Task: estimate the RPBE on r2SCAN geometries result for ruthenium at a substitutional copper site at the extrinsic stacking fault on the (111) plane in Cu [Fm-3m] (remark: not checked against measurements).
Answer: E_seg at the site nearest the fault plane, negative for binding 0.032 eV and segregation energy at the lowest-energy site near the fault (negative = bound) 0.012 eV

Task: estimate the DFT-r2SCAN result for a Zn atom (bonded to 4 O at 1.94 to 2.07 Å) in amorphous indium-zinc oxide (1:3 In:Zn) (defect-free, quenched sample 4) (remark: such values missed their lab check; a learned potential made the glass; the sign means little, as η is near 1).
Answer: C_Q (e²qQ/h) of ⁶⁷Zn -12.5 MHz and electric field gradient asymmetry parameter 0.90

Q: What does B2GP-PLYP-D3(BJ)//ωB97X-D3(BJ) give for the gas-phase dissociative ionization e⁻ + Ge(CH2tBu)Cl3 → Ge(CH2tBu)Cl2⁺ + Cl + 2 e⁻ (remark: not checked against measurements)?
A: The thermochemical onset at 0 K is 11.19 eV.

Task: estimate the r2SCAN ΔSCF on r2SCAN+rVV10 geometries result for an N atom (in C6H18HfN3; bonded to 2 C and Hf) of the adsorbed product of the step Hf(NMe2)4 → Hf(NMe2)3* + NMe2* on pristine ruthenium (0001) substrate (coverage 0.99 per nm²) (remark: its lab check passed, but had no case like this; the product may have lower forms; the hole is probably overscreened in this small cell).
Answer: N 1s binding energy (referenced to the Fermi level, calibrated to one measured line) 398.04 eV

Task: estimate the DFT-r2SCAN result for interstitial cobalt (Co_i) in cubic perovskite SrTiO3.
Answer: shortest Co–O bond length, q = +4 1.76 angstrom, shortest Co–O bond length, q = +3 1.81 angstrom, shortest Co–O bond length, q = +2 1.84 angstrom and shortest Co–O bond length, q = +1 1.91 angstrom

Task: estimate the ωB97M-V//ωB97X-D3(BJ) result for gas-phase negative ion formation via e⁻ + HfCl(NH2)3 → Hf(NH2)3⁻ + Cl (remark: not checked against measurements).
Answer: thermochemical onset at 0 K 5.35 eV

Task: estimate the r2SCAN + dilute-defect thermodynamics result for a silicon-site vacancy (V_Si) in TiSi2 [Cmcm] (the 4c Si site whose nearest neighbor is Si at 2.51 Å) (remark: not checked against measurements).
Answer: effective defect formation energy in the stoichiometric compound at low temperature 1.19 eV

Q: What does HSE06 on r2SCAN geometries give for an O atom (bonded to 2 Ga and 1 Zn; 3.03 Å from the defect) at interstitial H (charge -1; as H on metal; nearest metals Zn at 1.7 Å, Zn at 1.8 Å, Zn at 1.9 Å, Ga at 3.1 Å and Ga at 3.5 Å) in amorphous Ga-Zn oxide (Ga:Zn = 2:1) (remark: such values missed their lab check; a learned potential made the glass; usually not the lowest form at this charge; includes a lasting rearrangement of the glass)?
A: The oxygen-17 quadrupolar coupling C_Q is 6.32 MHz.

Q: What does transition-state theory on optB88-vdW//r2SCAN+rVV10 give for trimethylaluminium adsorbed on a full inhibitor layer of aniline (bound by aniline → C6H6N* + ½ H2; 2.0 per nm²) on clean (110) surface of tungsten (1.48 nm² cell) (remark: not checked against measurements; with estimated vibrations)?
A: The Arrhenius activation energy of molecular desorption at 250 °C is 1.13 eV, the log10 of the first-order rate constant for molecular desorption in s⁻¹ at 150 °C is 5.8, the log10 of the first-order rate constant for molecular desorption in s⁻¹ at 250 °C is 8.4 and the log10 of the first-order rate constant for molecular desorption in s⁻¹ at 350 °C is 10.1.

Task: estimate the DFT-r2SCAN result for the oxygen-cadmium pair (O_P–Cd_In) in InP (charge 0, C3v symmetry, atom: the defect's O, with 3 In as neighbours) (remark: the structure may be metastable in r2SCAN).
Answer: highest local vibrational mode (LVM) frequency with only this atom allowed to move 377 cm⁻¹, middle principal Einstein frequency of the atom with the rest of the lattice held fixed 376 cm⁻¹ and ν̃_E (softest axis, all other atoms fixed) 217 cm⁻¹

Task: estimate the rev-vdW-DF2 result for a layer of atomic carbon adsorbed on silicon-terminated TiSi(210) (cell axes ordered b < c < a) (0.97 nm² cell) (remark: the surface itself rearranges).
Answer: work function Φ at 4.1 nm⁻² 4.55 eV, mean atoms-in-molecules (Bader) net charge per adsorbate at 4.1 per square nanometre -2.14 e, work function Φ at 6.2 nm⁻² 4.77 eV, mean atoms-in-molecules (Bader) net charge per adsorbate at 6.2 per square nanometre -2.19 e, work function Φ at 8.2 nm⁻² 4.82 eV and mean atoms-in-molecules (Bader) net charge per adsorbate at 8.2 per square nanometre -2.07 e

Task: estimate the LC-ωPBE-D3(BJ)/SMD//B3LYP-D4 result for the aqueous cleavage of the Ge-Si bond of Ge(OSiH3)2(SiH3)-SiH3 (a cluster model of SiGe under its native oxide) by water (3 further explicit waters, in pure water, direct path with no adduct) (remark: this method missed its lab check; ωB97M-V's barriers for Ge and SiGe are far above those from measured etch rates).
Answer: effective activation Gibbs energy at 25 °C (maximum rise above the lowest preceding minimum, reactants included) 166.0 kJ/mol and log10 k (Eyring, per bond, k in s⁻¹, 25 °C, pure water) -16.3